Computed values

- ZrCoRhGa [F-43m]: DFT-r2SCAN electron occupation of the 4d subshell per zirconium atom 3.1, centroid of the occupied Zr 4d PDOS (E$_F$ = 0) -2.89 eV, electron occupation of the 3d subshell per cobalt atom 7.8, centroid of the occupied Co 3d PDOS (E$_F$ = 0) -2.17 eV, electron occupation of the 4d subshell per rhodium atom 8.3, centroid of the occupied Rh 4d PDOS (E$_F$ = 0) -3.05 eV
- orthorhombic Bi(SO$_4$)F [Pnma]: DFT-r2SCAN electron occupation of the 6s subshell per bismuth atom 1.9, mean energy of the filled bismuth 6s states measured from the valence band edge -7.65 eV, electron occupation of the 6p subshell per bismuth atom 1.1, mean energy of the filled bismuth 6p states measured from the valence band edge -5.16 eV, electron occupation of the 3p subshell per sulfur atom 1.2, mean energy of the filled sulfur 3p states measured from the valence band edge -6.23 eV
- triclinic Cs$_2$CoNbS$_4$ [P-1]: r2SCAN+rVV10 average Bader charge of Cs 0.82 e, average Bader charge of Co 0.65 e, average Bader charge of Nb 1.78 e, average Bader charge of S -1.02 e
- Hf5Ge3N [P63/mcm]: DFT-r2SCAN electron occupation of the 5d subshell per hafnium atom 3.0, centroid of the occupied Hf 5d PDOS (E$_F$ = 0) -2.70 eV, electron occupation of the 4s subshell per germanium atom 1.3, centroid of the occupied Ge 4s PDOS (E$_F$ = 0) -9.36 eV, electron occupation of the 4p subshell per germanium atom 3.0, centroid of the occupied Ge 4p PDOS (E$_F$ = 0) -3.27 eV
- Sc5SbAs4 [I4/m]: DFT-r2SCAN electron occupation of the 3d subshell per scandium atom 1.8, centroid of the occupied Sc 3d PDOS (E$_F$ = 0) -2.43 eV, electron occupation of the 5s subshell per antimony atom 1.6, centroid of the occupied Sb 5s PDOS (E$_F$ = 0) -9.40 eV, electron occupation of the 5p subshell per antimony atom 4.0, centroid of the occupied Sb 5p PDOS (E$_F$ = 0) -2.46 eV
- monoclinic NH$_4$Gd(C$_2$O$_4$)$_2$·H$_2$O [P2/c]: r2SCAN+rVV10 hole eff. mass (in-plane) 3.3 m_0, valence-band density-of-states effective mass 6.6 m_0, 300 K effective density of valence-band states N$_V$ 4.2e+20 cm⁻³, energy offset ΔE to the next same-spin valence band 0.10 eV, E$_{VBM}$ − E$_{VBM}$(opposite spin) 0.02 eV
- Mg2Rh5SnB2 [P4/mbm]: DFT-r2SCAN PDOS(E$_F$) of rhodium 4d orbitals per eV per atom of Rh 0.28, PDOS(E$_F$) of tin 5s orbitals per eV per atom of Sn 0.004, PDOS(E$_F$) of tin 5p orbitals per eV per atom of Sn 0.15, PDOS(E$_F$) of boron 2p orbitals per eV per atom of B 0.10
- tetragonal La$_2$RuRhP$_2$O$_2$ [P-4m2]: DFT-r2SCAN density of states at the Fermi level 0.15 per eV per atom
- C8H8N6NiS2 [P21/c]: r2SCAN+rVV10 average Bader charge of Ni 1.21 e, average Bader charge of C 0.61 e, average Bader charge of N -1.35 e, average Bader charge of H 0.21 e, average Bader charge of S 0.17 e
- Y(SeO4)F [C2/m]: DFT-r2SCAN m$_e$* along b 0.64 m_0, electron m* at 5° relative to [101] 1.4 m_0, effective mass m$_n$* for electrons 21° away from the c axis 1.8 m_0
- rhombohedral Ba$_4$In$_3$ [R-3]: DFT-r2SCAN (remark: metallic, and in good metals electrons carry most of the heat) Pugh's ductility index (B/G) 2.41, longitudinal wave velocity 2.55 km/s, speed of sound (transverse waves) 1.32 km/s, Debye sound velocity v$_D$ 1.47 km/s, θ$_D$ 128 K, minimum phonon thermal conductivity 0.24 W/m-K
- monoclinic Li$_2$In$_2$Te$_3$Se [C2]: r2SCAN+rVV10 electron occupation of the 5s subshell per indium atom 1.1, mean energy of the filled indium 5s states measured from the valence band edge -5.65 eV, electron occupation of the 5p subshell per indium atom 1.7, electron occupation of the 5s subshell per tellurium atom 1.7, mean energy of the filled tellurium 5s states measured from the valence band edge -10.32 eV, electron occupation of the 5p subshell per tellurium atom 4.6
- triclinic C$_{12}$H$_{12}$N$_2$Te$_2$ [P-1]: r2SCAN+rVV10 shifted to the HSE06 gap index of refraction at 15° to the b-axis for a wavelength of 589 nm 1.80, index of refraction at 589 nm along a principal axis tilted 27° from a 2.36, refractive index at 21° from [001] at a wavelength of 589 nm 2.43
- cubic Pm$_2$O$_3$ [Ia-3]: DFT-r2SCAN average volume of promethium atoms by Bader partitioning 17.0 Å^3, average volume of oxygen atoms by Bader partitioning 16.6 Å^3
- monoclinic RbNaYF$_5$ [C2/c]: r2SCAN shifted to the HSE06 gap refractive index at 3° from [001] at a wavelength of 589 nm 1.36, n$_b$(589 nm) 1.38, 589 nm index of refraction with vibration direction approximately normal to (100) 1.38
- tetragonal MgPd$_4$Zn$_5$ [P4/mmm]: DFT-r2SCAN bulk resistivity times mean free path along the axis where the product is largest 17.5 ×10⁻¹⁶ Ω m²
- monoclinic TlH$_4$Cl [C2/m]: r2SCAN+rVV10 E$_{hull}$ 59 meV per atom, crystal binding energy relative to isolated atoms 2.52 eV per atom, density 4.07 g/cm3, formation energy with SOC -0.319 eV per atom
- triclinic BaRh$_2$(P$_2$O$_7$)$_2$ [P-1]: DFT-r2SCAN electron occupation of the 2p subshell per oxygen atom 5.0, mean energy of the filled oxygen 2p states measured from the valence band edge -4.50 eV
- monoclinic Co$_2$InBr$_8$ [C2/m]: r2SCAN+U+rVV10 shifted to the HSE06 gap calculated absorption onset relative to the band gap 0.08 eV, direct absorption onset at α = 10 μm⁻¹ 0.58 eV, α$_{direct}$ at λ = 589 nm 0.85 per μm, theoretical maximum power conversion efficiency of a 0.5 μm thick solar cell from direct absorption 11.9 %
- tetragonal CaCuPdF$_6$ [P4$_2$nm]: r2SCAN+U electron occupation of the 3d subshell per copper atom 9.1, mean energy of the filled copper 3d states measured from the valence band edge -3.76 eV, electron occupation of the 4d subshell per palladium atom 8.3, mean energy of the filled palladium 4d states measured from the valence band edge -1.83 eV, electron occupation of the 2p subshell per fluorine atom 5.7, mean energy of the filled fluorine 2p states measured from the valence band edge -3.89 eV
- orthorhombic Lu$_2$FeB$_6$ [Pbam]: DFT-r2SCAN elastic stiffness constant C$_{44}$ 187 GPa, elastic stiffness constant C$_{55}$ 189 GPa, elastic stiffness constant C$_{66}$ 237 GPa
- YSc2Rh3 [P4/mmm]: DFT-r2SCAN average Bader charge of Y 1.58 e, average Bader charge of Sc 1.58 e, average Bader charge of Rh -1.58 e
- tetragonal Sr$_2$Au$_4$SnGe$_3$ [P-4m2]: DFT-r2SCAN calculated band gap with SOC 0.00 eV
- monoclinic C$_{10}$H$_{10}$N$_4$O$_3$ [C2]: r2SCAN+rVV10 energy offset between the first and second valence bands 0.03 eV